{"formula": "surface reaction SiH₂Cl₂* → SiHCl₂* + H* on nickel-terminated δ-Ni₂Si(100) (axes b < a < c) precovered with 13.4 silicon atoms/nm²", "case": "1.05 nm² surface supercell", "xc": "RPBE//rev-vdW-DF2", "remark": "not checked against measurements; the surface itself rearranges", "reaction energy (each species adsorbed separately) [eV]": -1.36}
{"formula": "WF₆(ads) on clean Nb(110)", "case": "molecularly adsorbed at 0.81 per nm²", "xc": "rev-vdW-DF2", "remark": "the same calculation in r2SCAN+rVV10 missed its lab check; partly dissociated, with a bond stretched by over 18%; at best metastable, as a reacted form is lower in r2SCAN+rVV10", "adsorption energy (negative if bound) [eV]": -2.50}
{"formula": "hafnium zirconate", "sg": "#7", "case": "Ga–Sc complex (Ga_Hf–Sc_Hf), polar orthorhombic phase, Hf and Zr in alternate (001) planes, charge -1, spin 1/2, about C1 symmetry, nucleus: Zr with 7 O at 2.02 to 2.34 Å, 2.34 Å from the atom with the most spin", "xc": "PBEsol on HSE06 geometries", "remark": "this charge is never the stable one; the isotropic part lacks core polarization", "axial ⁹¹Zr hyperfine coupling b (A∥ = a + 2b) [MHz]": -0.55}
{"formula": "diamond(111), with one H on each top C atom, after adsorbing 13.7 H per nm²", "case": "reaction H(g) → H(surface), 0.88 nm² cell", "xc": "RPBE//r²SCAN+rVV10", "remark": "r2SCAN+rVV10 missed its lab check on metals; a rebuilt layer, which a real surface needn't reach", "mean reaction energy (from zero up to this coverage) [eV]": -2.45}
{"formula": "alpha-aluminum(III) oxide", "sg": "#167", "case": "Ge–N complex (Ge_Al–N_O), charge +1, spin 1/2, about C1 symmetry, nucleus: O with 3 Al at 1.89 to 2.01 Å and 1 Ge at 1.96 Å, 2.69 Å from the atom with the most spin", "xc": "r²SCAN on HSE06 geometries", "quadrupole coupling eQVzz/h of ¹⁷O [MHz]": 2.78, "net spin on the atom (in its Voronoi cell) [electrons]": 0.021}
{"formula": "SiH(CH₃)₃* on F-precovered Ru(0001), 11.8 F nm⁻²", "case": "1.02 nm² surface supercell", "xc": "rev-vdW-DF2", "remark": "this method missed its lab check on clean surfaces", "adsorption energy (negative if bound) [eV]": -0.89}
{"formula": "clean Si-Co-Si trilayer-terminated CoSi₂(111)", "case": "surface Si atom (bonded to 3 Co and 2 Si, and to Cl and W of the adsorbate; 0.1 Å above the adsorbate-free surface's top heavy atom) beside reacted WOCl4 (split into Cl2OW (on Co and Si), Cl (on Si) and Cl (on Co and Si)), θ = 0.91 nm⁻²", "xc": "r²SCAN on r²SCAN+rVV10 geometries", "remark": "other products may be lower", "Bader charge of Si (ground state) [e]": 0.74, "Bader charge of Si (with the core hole, counting its charge) [e]": -0.13}
{"formula": "baddeleyite-type hafnium(IV) oxide", "case": "F–Nb complex (F_O–Nb_Hf), charge +1, spin 1/2, on the O site with 3 Hf at a mean 2.08 Å, about C1 symmetry, nucleus: O with 1 Nb at 2.14 Å and 3 Hf at 2.14 to 2.26 Å, 2.14 Å from the atom with the most spin", "xc": "r²SCAN on HSE06 geometries", "quadrupole coupling eQVzz/h of ¹⁷O [MHz]": -1.05, "net spin on the atom (in its Voronoi cell) [electrons]": 0.033}
{"formula": "titanium monoaluminide", "sg": "#123", "case": "L10 phase, relaxed shear along [110] on the (001) plane", "xc": "DFT-PBEsol", "remark": "past the first instability in r2SCAN", "true shear stress (at 21% shear strain) [GPa]": 16.7, "true shear stress (at 24.5% shear strain) [GPa]": 16.8, "true shear stress (at 28% shear strain) [GPa]": 16.2}
{"formula": "amorphous In-Ga-Zn oxide (In:Ga:Zn = 2:3:1)", "case": "Ga atom (bonded to 5 O; 2.38 Å from the defect) at interstitial H (charge +1; as a hydroxyl; nearest metals Ga at 2.4 Å, Ga at 2.5 Å, In at 2.7 Å, Ga at 2.9 Å and Ga at 3.0 Å)", "xc": "HSE06 on r²SCAN geometries", "remark": "such values missed their lab check; a learned potential made the glass", "quadrupole coupling C_Q of ⁷¹Ga [MHz]": -8.4}
{"formula": "c-boron nitride", "case": "Si–vacancy complex (Si_B–V_N), charge +1, spin 1/2, about Cs symmetry, nucleus: Si with 3 N at 1.76 to 1.81 Å, part of the defect, 2.27 Å from the atom with the most spin", "xc": "r²SCAN on HSE06 geometries", "remark": "the isotropic part lacks core polarization", "isotropic ²⁹Si hyperfine coupling a [MHz]": 60.8, "axial ²⁹Si hyperfine coupling b (A∥ = a + 2b) [MHz]": -21.8}
{"formula": "adsorbate-free Y₂O₃(111) (bixbyite)", "case": "reaction Y* + 3 HCl(g) + 2 N2H4(g) → Y vacancy holding 3 H + YCl3(N2H4)2(g) at a top Y atom (originally bonded to 5 O), surface unit cell of 1.94 nm²", "xc": "r²SCAN+rVV10", "remark": "not checked against measurements", "overall reaction energy per atom removed [eV]": -3.20}
{"formula": "clean rutile-type GeO₂(110)", "case": "etch step Br2(g) → Br (on 1 Ge) + Br (on 1 O) (Br2 breaking its Br-Br bond), 1.07 nm² supercell", "xc": "HSE06-D3(BJ)//r²SCAN+rVV10", "remark": "not checked against measurements; may be too low, as electrons may enter the slab's coarsely sampled conduction band; sensitive to the slab's thickness", "activation barrier (from the adsorbed state) [eV]": 1.24, "transition-state energy (relative to the separated reactants) [eV]": 0.50, "reverse barrier [eV]": 1.01, "overall barrier (largest rise from any state to a later one) [eV]": 1.24}
{"formula": "MgZn7Se8", "sg": "F-43m", "case": "Ru on Zn's site, an ordered alloy, on the 4b site with 4 Se neighbours at a mean 2.47 Å", "xc": "DD-RSH-CAM", "highest stable charge [e]": 2, "lowest stable charge [e]": -1}
{"formula": "rearranged form of amorphous Si3N4 with NH2 and NH", "case": "one impact of a neutral 25 eV H atom, incident along the normal, aimed at a point 0.1 Å from the highest Si atom, on a line that passes 0.60 Å from H 0.7 Å above the top and 0.66 Å from N at the top, slab at 0 K, depths below the host's highest atom, negative above it", "xc": "r²SCAN molecular dynamics", "remark": "one trajectory, not a mean; a learned potential made the glass", "kinetic energy of the projectile (at 0.1 fs) [eV]": 25.01, "kinetic energy of the projectile (at 1 fs) [eV]": 25.01, "kinetic energy of the projectile (at 2 fs) [eV]": 24.94, "kinetic energy of the projectile (at 2.9 fs) [eV]": 24.32, "kinetic energy of the projectile (at 3.8 fs) [eV]": 21.41, "kinetic energy of the projectile (at 4.8 fs) [eV]": 18.95}
{"formula": "Mo(CH₂CHCH₂)₄ on NH-precovered Mo(110) (9.1 NH/nm²)", "case": "1.75 nm² surface supercell", "xc": "rev-vdW-DF2", "remark": "this method missed its lab check on clean surfaces; the layer rearranges into a higher form than its reference, and a lower one may exist; the layer has a lower arrangement that the search missed", "adsorption energy (negative if bound) [eV]": -1.42, "change in adsorption energy from the clean surface (positive if weaker) [eV]": 1.00}
{"formula": "ruthenium monoaluminide", "sg": "#221", "case": "Rh randomly substituted for Ru, 25.0 defects per 100 lattice sites, i.e. 50% of the Ru sublattice", "xc": "DFT-PBEsol", "typical distance from Rh to the nearest Rh [Å]": 2.95, "typical distance from Rh to the nearest Ru [Å]": 2.97, "typical distance from Rh to the nearest Al [Å]": 2.57, "typical distance from Ru to the nearest Ru [Å]": 2.98, "typical distance from Ru to the nearest Al [Å]": 2.55, "typical distance from Al to the nearest Al [Å]": 2.94}
{"formula": "reaction W((CH3)3CN)2(N(CH3)2)2(g) + 5/2 SiH3Cl(g) → WSi2(s) + 2 CH3C(CH2)CH3(g) + 2 CH3NCH2(g) + 1/2 SiCl2(g) + 2 H2(g) + 3/2 HCl(g) + 2 NH3(g)", "xc": "ωB97M-V with measured sublimation enthalpies and rev-vdW-DF2's formation energy of the solid", "remark": "this method missed its lab check", "reaction enthalpy at 298 K [eV]": 2.22}
{"formula": "Sn4 cluster on freestanding monolayer MoS₂ with one in 16 top S atoms missing", "case": "lowest-energy structure found, unreacted with the surface", "xc": "rev-vdW-DF2", "remark": "the same calculation in r2SCAN+rVV10 missed its lab check; the program warned about an electronic state; the flat form isn't level", "binding energy per atom against free atoms (positive if bound) [eV]": 2.93}
{"formula": "zinc-blende ZnS(110), with one H2S for each top Zn, a third of them split into SH and H", "case": "band of the bend of SH bonded to Si and Zn (mixed with the rock of CH3 bonded to Si; the higher in wavenumber of 2 such; one mode per cell) at the reacting site after the step S-H* + SiMe3(NMe2) → S-SiMe3* + HNMe2, 1.2 nm² cell", "xc": "DFT-PBEsol", "remark": "the product may have lower forms", "harmonic wavenumber [cm-1]": 647}
{"formula": "InGaZnO₄ (amorphous)", "case": "O atom (bonded to 3 In; 3.32 Å from the defect) at an O vacancy with one H 2.3 Å away (charge -1; as H on metal; the missing O was bonded to 3 In and 1 Ga; the metals nearest to the vacant site are In at 1.9 Å, In at 1.9 Å, Ga at 2.1 Å, In at 2.6 Å and Ga at 3.6 Å)", "xc": "LAK on r²SCAN geometries", "remark": "such values missed their lab check; a learned potential made the glass; it may ionize in a larger cell; metals trap two of the electrons, and in HSE06 such forms are almost never as stable as charge +1", "quadrupole coupling C_Q of ¹⁷O [MHz]": 4.25}
{"formula": "amorphous In-Ga-Zn oxide (In:Ga:Zn = 1:2:1)", "case": "O atom (neighbours Ga at 1.79 Å (which has 3 O), Ga at 1.87 Å (4 O), Zn at 2.01 Å (4 O); 3.62 Å from the defect) at an O vacancy (charge +2; the missing O was bonded to 1 In, 1 Ga and 1 Zn; nearest metals In at 2.1 Å, Zn at 2.3 Å, Ga at 2.6 Å, Ga at 3.7 Å and Ga at 3.9 Å)", "xc": "HSE06 on r²SCAN geometries", "remark": "such values missed their lab check; a learned potential made the glass", "quadrupole coupling C_Q of ¹⁷O [MHz]": 5.79, "field-gradient asymmetry η": 0.76}
{"formula": "a shorted capacitor of polar (Pca21) Hf0.5Zr0.5O2 (001) between RuAl(110) electrodes", "case": "8 cation planes thick, ordered alloy, CsCl-type RuAl strained to fit the film, abrupt single-domain model, polarization counted from cubic fluorite, with 1/2 O added for each outermost cation at its top interface, polarized toward the top interface", "xc": "LDA on r²SCAN+rVV10 geometries", "remark": "not checked against measurements", "out-of-plane electric field in the film (negative if it opposes the polarization) [MV/cm]": 0.4}
{"formula": "polar Pca2_1 Hf₀.₅Zr₀.₅O₂(001) slab between the (110) faces of two tungsten electrodes shorted together", "case": "8 cation planes thick, ordered alloy, bcc W strained to fit the film, single domain, polarization counted from cubic fluorite, with Ge in place of all the outermost cations at its top interface, polarized away from the top interface", "xc": "LDA on r²SCAN+rVV10 geometries", "remark": "the same calculation in HSE06 missed its lab check; an interface reacted", "electron barrier (interface that the polarization points away from) [eV]": 2.37, "electron barrier (interface that the polarization points toward) [eV]": 1.70, "hole barrier (interface that the polarization points away from) [eV]": 1.65, "hole barrier (interface that the polarization points toward) [eV]": 2.33}
{"formula": "AlClF* → AlCl* + F* over the clean Al-terminated D023-ZrAl₃(110) surface", "xc": "harmonic transition-state theory on RPBE//rev-vdW-DF2", "log10 of the forward rate constant in s⁻¹ (200 °C)": 8.2, "log10 of the forward rate constant in s⁻¹ (300 °C)": 9.1, "log10 of the forward rate constant in s⁻¹ (400 °C)": 9.7, "log10 of the backward rate constant in s⁻¹ (300 °C, per site at unit coverages)": 11.0}
{"formula": "oxygen-vacancy–hydrogen complex near the interface of SiO₂-capped polar GaN", "case": "depth 2.5 Å in a-SiO₂ from interface 1 with the Ga face (0001) of GaN", "xc": "TASK", "remark": "one site in one model; the passivant doesn't stay bonded at the defect; the same calculation in HSE06 missed its lab check", "transition level above valence band of GaN (+1/-1) [eV]": 1.88}
{"formula": "baddeleyite (zirconium(IV) oxide)", "case": "C interstitial (Cᵢ), total spin moment of 1 μB in the +3 charge state and 0 μB in the +2 charge state, with a metastable structure in the +2 charge state", "xc": "DD-r²SCAN + one-dimensional multiphonon theory with HSE06 coupling", "remark": "one charge is never the lowest (negative U); the host also self-traps holes; the repulsion is overstated; such values missed their lab check badly, and real capture can be far faster", "direct multiphonon capture cross-section at 300 K (hole capture at charge +2) [cm²]": 5e-21}
{"formula": "zinc-blende gallium monoarsenide", "sg": "#216", "case": "Ga–N complex (Ga_As–N_As), charge -1, spin 1/2, about C1 symmetry, nucleus: Ga with 1 N at 2.07 Å, 1 Ga at 2.43 Å and 2 As at 2.56 to 2.59 Å, 2.43 Å from the atom with the most spin", "xc": "DD-PBE0 on HSE06 geometries", "net spin on the atom (in its Voronoi cell) [electrons]": 0.031}
{"formula": "a shorted capacitor of polar (Pca21) ZrO2 (001) between Al(110) electrodes", "case": "8 cation planes thick, fcc Al strained to fit the film, abrupt single-domain model, polarization counted from cubic fluorite, polarized from bottom to top, with one O moved from the film's outermost layer into the electrode at the top interface, one per 80 Å², neutral cell", "xc": "r²SCAN+rVV10", "remark": "this method missed its lab check; the electrode is strained by up to 6.5%; an electrode reconstructed", "energy to move that O into the electrode [eV]": 0.30}
{"formula": "bare Ta(110) surface", "case": "Si atom (in H2Si2; bonded to H and Si, and to 4 Ta of the surface; one of 2 alike) of reacted Si2H6 (split into H2Si2 (on Ta) and 4 × H (on Ta)), θ = 0.81 nm⁻²", "xc": "RPBE ΔSCF on r²SCAN+rVV10 geometries", "remark": "its lab check passed, but had no case like this; other products may be lower", "core-level Si 2p3/2 binding energy (from the Fermi level, calibrated to one measured line) [eV]": 98.80}
{"formula": "clean anatase TiO₂(101) surface", "case": "C atom (bonded to H and 2 C; one of 6 alike) of intact adsorbed MgCp2, θ = 0.86 nm⁻²", "xc": "PBEsol ΔSCF on r²SCAN+rVV10 geometries", "remark": "its lab check passed, but had no case like this; partly dissociated, with a bond stretched by over 18%", "core-level C 1s binding energy (from the vacuum level of the adsorbate-free surface, calibrated to one measured line) [eV]": 288.86}
{"formula": "gaseous MnMe", "case": "name: methylmanganese", "xc": "binary-encounter-Bethe (BEB) theory on G0W0 levels//ωB97X-D3(BJ)", "remark": "not checked against measurements; a ground state's spin is unsure", "total electron-impact ionization cross section at 50 eV [Å²]": 7.41, "total electron-impact ionization cross section at 70 eV [Å²]": 7.63, "total electron-impact ionization cross section at 100 eV [Å²]": 7.40, "total electron-impact ionization cross section at 200 eV [Å²]": 6.01, "total electron-impact ionization cross section at 500 eV [Å²]": 3.68, "total electron-impact ionization cross section at 1000 eV [Å²]": 2.28}